Relaxed structures from a DFT study of B on Si's site next to a vacancy of O in Si2N2O (Cmc21)

They can include metastable forms and reference structures, such as a clean host or a free molecule. Learned potentials proposed many of the starting structures, and made any amorphous part.

A periodic cell (BN64O31Si63, charge -1), relaxed in DD-r2SCAN (31.1% exact exchange):
159
Lattice="-4.4162 -8.2106 -9.6588 4.4162 8.2106 -9.6588 13.2486 2.7369 0" pbc="T T T"
N 1.941 -0.674 -17.66
N 6.356 2.056 -17.655
N 11.311 2.065 -17.657
O 13.251 3.872 -17.151
O 8.835 1.135 -17.129
Si 1.566 0.823 -16.895
Si 7.27 0.822 -16.898
Si 10.404 0.835 -16.885
Si 11.689 3.56 -16.9
N 2.449 -2.056 -15.238
N 1.929 0.676 -15.239
N 6.893 0.676 -15.236
N 10.769 0.711 -15.217
N 2.481 3.41 -15.247
N 6.356 3.411 -15.24
N 11.315 3.423 -15.245
O 4.41 1.601 -14.756
O -0.026 -1.132 -14.667
O 8.838 -1.125 -14.711
O 8.838 4.331 -14.712
Si 7.268 -0.825 -14.489
Si 10.405 -0.8 -14.49
Si 2.843 1.906 -14.457
Si 5.964 1.911 -14.49
Si 7.274 4.646 -14.486
Si 10.408 4.623 -14.45
Si 1.547 -0.809 -14.445
Si 11.673 1.967 -14.426
N 2.484 -3.415 -12.817
N 6.358 -3.416 -12.834
N 1.929 -0.662 -12.813
N 6.876 -0.684 -12.829
N 10.792 -0.647 -12.831
N 2.496 2.054 -12.815
N 6.33 2.058 -12.822
N 11.205 2.168 -12.781
N 10.767 4.685 -12.766
N 6.897 4.792 -12.824
N 15.189 7.539 -12.837
O 0.006 -4.35 -12.312
O 4.41 -1.62 -12.297
O 8.801 1.111 -12.308
O 4.412 3.908 -12.301
O 8.86 6.566 -12.315
Si 1.574 -4.654 -12.074
Si -1.561 -4.638 -12.078
Si 2.827 -1.878 -12.074
Si 5.967 -1.922 -12.073
Si 7.238 0.815 -12.07
Si 10.373 0.842 -12.074
Si 1.234 0.901 -12.107
Si 2.846 3.538 -12.086
Si 5.964 3.564 -12.07
Si 10.429 6.235 -12.066
Si 7.288 6.29 -12.077
B 11.173 3.46 -12.045
N 11.195 3.393 -10.567
N -1.94 -4.795 -10.418
N 1.939 -4.799 -10.409
N 6.893 -4.793 -10.414
N 2.463 -2.056 -10.406
N 6.354 -2.065 -10.41
N 1.902 0.689 -10.413
N 6.878 0.67 -10.403
N 10.751 0.669 -10.422
N 2.48 3.426 -10.412
N 6.348 3.412 -10.407
N 6.892 6.155 -10.416
N 10.772 6.154 -10.402
N 11.31 8.883 -10.41
N 15.184 8.895 -10.415
O 0.001 -6.607 -9.897
O 4.412 -3.87 -9.891
O -0.021 -1.118 -9.904
O 8.826 -1.14 -9.887
O 4.405 1.609 -9.888
O 8.816 4.36 -9.893
O 4.415 7.084 -9.898
O 13.252 7.089 -9.882
Si -1.564 -6.293 -9.662
Si 1.566 -6.297 -9.66
Si 5.975 -3.559 -9.655
Si 2.845 -3.547 -9.664
Si 1.549 -0.792 -9.68
Si 7.261 -0.828 -9.65
Si 10.393 -0.823 -9.663
Si 2.822 1.899 -9.689
Si 5.962 1.914 -9.653
Si 11.664 1.945 -9.741
Si 10.393 4.641 -9.697
Si 7.255 4.655 -9.656
Si 5.981 7.393 -9.662
Si 11.688 7.386 -9.656
Si 14.82 7.391 -9.658
Si 16.098 10.127 -9.661
N 11.29 2.083 -8.056
N -1.939 -6.15 -8.002
N 2.483 -3.418 -7.995
N 6.352 -3.415 -7.991
N 1.926 -0.683 -7.998
N 6.892 -0.688 -7.982
N 10.777 -0.676 -8.005
N 2.477 2.065 -8.003
N 6.352 2.056 -7.99
N 6.885 4.799 -7.993
N 10.781 4.792 -8.03
N 11.309 7.535 -7.995
N 15.191 7.547 -7.99
O 0.003 -4.343 -7.488
O 4.416 -1.605 -7.462
O 8.831 1.128 -7.482
O 4.418 3.872 -7.475
O 13.247 3.871 -7.477
O 8.829 6.593 -7.472
Si 1.567 0.824 -7.258
Si 10.406 0.834 -7.272
Si 2.851 3.559 -7.252
Si 11.682 3.555 -7.267
Si 10.398 6.286 -7.259
Si -1.562 -4.654 -7.244
Si 1.566 -4.653 -7.244
Si 2.845 -1.913 -7.249
Si 5.977 -1.926 -7.22
Si 7.268 0.817 -7.238
Si 5.979 3.558 -7.237
Si 7.258 6.298 -7.233
N 2.48 -2.064 -5.581
N 1.941 0.682 -5.588
N 6.89 0.668 -5.575
N 10.787 0.679 -5.607
N 2.478 3.427 -5.584
N 6.359 3.41 -5.575
N 11.301 3.408 -5.601
N 10.784 6.142 -5.596
N 6.355 -2.078 -5.55
O 0.007 -1.123 -5.055
O 8.84 -1.119 -5.089
O 4.413 1.609 -5.064
O 8.827 4.356 -5.074
Si 1.575 -0.818 -4.833
Si 7.279 -0.833 -4.825
Si 10.408 -0.823 -4.842
Si 2.848 1.925 -4.836
Si 5.979 1.912 -4.826
Si 11.686 1.915 -4.839
Si 10.395 4.649 -4.839
Si 7.26 4.665 -4.821
N 1.966 -0.672 -3.172
N 6.913 -0.716 -3.16
N 6.351 2.044 -3.162
N 2.468 2.074 -3.174
N 11.302 2.062 -3.176
O 8.828 1.127 -2.654
O 13.251 3.855 -2.657
Si 1.57 0.824 -2.421
Si 7.267 0.8 -2.414
Si 10.395 0.816 -2.422
Si 11.683 3.557 -2.419
N 1.94 0.681 -0.758

A periodic cell (BN64O31Si63, net moment 1 μB), relaxed in r2SCAN:
159
Lattice="-4.4423 -8.2515 -9.7119 4.4423 8.2515 -9.7119 13.327 2.7505 0" pbc="T T T"
N 11.379 2.071 -17.755
N 1.935 -0.682 -17.745
N 6.387 2.056 -17.734
O 13.321 3.915 -17.26
O 8.881 1.153 -17.227
Si 1.563 0.834 -16.999
Si 7.314 0.816 -16.972
Si 10.456 0.829 -16.995
Si 11.744 3.595 -17.025
N 2.507 -2.065 -15.314
N 1.928 0.69 -15.324
N 6.942 0.665 -15.29
N 10.822 0.679 -15.321
N 2.506 3.443 -15.32
N 6.383 3.421 -15.313
N 11.376 3.437 -15.345
O -0.007 -1.155 -14.814
O 8.88 -1.17 -14.79
O 4.432 1.586 -14.818
O 8.882 4.348 -14.827
Si 1.565 -0.824 -14.571
Si 10.453 -0.832 -14.562
Si 2.863 1.927 -14.569
Si 6.004 1.91 -14.56
Si 11.746 1.928 -14.578
Si 7.311 4.666 -14.566
Si 10.453 4.675 -14.579
Si 7.305 -0.853 -14.534
N 2.485 -3.43 -12.884
N 1.93 -0.669 -12.896
N 10.834 -0.686 -12.89
N 6.366 2.027 -12.884
N 2.491 2.077 -12.895
N 11.362 2.074 -12.904
N 6.95 4.797 -12.889
N 10.821 4.82 -12.903
N 15.28 7.584 -12.895
N 6.494 -3.316 -12.842
N 6.936 -0.791 -12.834
O 0.007 -4.345 -12.372
O 8.862 1.106 -12.398
O 4.448 3.897 -12.396
O 13.315 3.909 -12.389
O 8.883 6.653 -12.388
Si -1.564 -4.675 -12.134
Si 1.575 -4.68 -12.128
B 6.606 -2.03 -12.105
Si 2.88 -1.911 -12.133
Si 1.56 0.84 -12.137
Si 7.288 0.775 -12.129
Si 10.443 0.824 -12.142
Si 2.874 3.585 -12.141
Si 6.016 3.555 -12.137
Si 11.743 3.579 -12.143
Si 7.314 6.314 -12.138
Si 10.455 6.328 -12.142
N 6.51 -2.083 -10.63
N -1.933 -4.817 -10.46
N 1.962 -4.825 -10.456
N 6.953 -4.827 -10.474
N 2.482 -2.064 -10.454
N 1.932 0.69 -10.463
N 6.947 0.689 -10.455
N 10.826 0.693 -10.467
N 2.507 3.437 -10.466
N 6.378 3.43 -10.461
N 11.378 3.439 -10.468
N 6.943 6.179 -10.463
N 10.823 6.185 -10.466
N 11.39 8.93 -10.463
N 15.265 8.936 -10.467
O 0.01 -6.655 -9.952
O 4.459 -3.844 -9.994
O -0.01 -1.147 -9.952
O 8.904 -1.141 -9.952
O 4.439 1.587 -9.959
O 8.881 4.341 -9.96
O 4.443 7.091 -9.96
O 13.329 7.087 -9.956
Si 6.041 -3.542 -9.793
Si -1.562 -6.328 -9.706
Si 1.583 -6.334 -9.7
Si 2.885 -3.571 -9.711
Si 1.56 -0.82 -9.703
Si 7.325 -0.83 -9.742
Si 10.472 -0.82 -9.708
Si 2.869 1.924 -9.709
Si 6.009 1.92 -9.707
Si 11.747 1.934 -9.705
Si 7.31 4.669 -9.709
Si 10.45 4.676 -9.71
Si 6.015 7.421 -9.709
Si 11.758 7.42 -9.707
Si 14.899 7.424 -9.712
Si 16.198 10.171 -9.713
N 6.39 -3.409 -8.097
N 6.924 -0.686 -8.071
N -1.938 -6.18 -8.033
N 2.516 -3.442 -8.033
N 1.931 -0.681 -8.029
N 10.843 -0.672 -8.035
N 2.5 2.07 -8.035
N 6.379 2.07 -8.035
N 11.377 2.084 -8.028
N 6.946 4.82 -8.034
N 10.818 4.824 -8.036
N 11.388 7.566 -8.032
N 15.272 7.571 -8.039
O 0.01 -4.344 -7.531
O 4.434 -1.586 -7.529
O 8.879 1.142 -7.544
O 4.447 3.911 -7.514
O 13.322 3.918 -7.516
O 8.881 6.667 -7.531
Si -1.562 -4.668 -7.282
Si 1.579 -4.68 -7.278
Si 2.865 -1.924 -7.28
Si 6.008 -1.923 -7.304
Si 1.567 0.832 -7.276
Si 7.306 0.819 -7.299
Si 10.453 0.835 -7.283
Si 2.873 3.581 -7.279
Si 6.02 3.58 -7.276
Si 11.747 3.596 -7.265
Si 7.311 6.332 -7.28
Si 10.45 6.332 -7.281
N 2.488 -2.076 -5.607
N 6.388 -2.071 -5.629
N 1.946 0.68 -5.603
N 6.943 0.675 -5.621
N 10.817 0.699 -5.607
N 2.497 3.431 -5.607
N 6.414 3.433 -5.607
N 11.381 3.466 -5.585
N 10.818 6.196 -5.611
O 8.889 -1.159 -5.101
O -0.01 -1.146 -5.093
O 4.451 1.607 -5.114
O 8.911 4.363 -5
Si 1.566 -0.83 -4.851
Si 7.315 -0.833 -4.864
Si 10.459 -0.817 -4.855
Si 2.879 1.922 -4.854
Si 6.025 1.922 -4.858
Si 11.745 1.944 -4.854
Si 7.327 4.679 -4.836
Si 10.482 4.726 -4.793
N 1.948 -0.695 -3.18
N 6.941 -0.686 -3.188
N 2.519 2.062 -3.177
N 6.384 2.063 -3.18
N 11.36 2.099 -3.185
O 8.881 1.154 -2.678
O 13.352 3.891 -2.672
Si 1.594 0.818 -2.424
Si 7.311 0.822 -2.427
Si 10.453 0.84 -2.428
Si 11.777 3.591 -2.423
N 1.955 0.679 -0.749
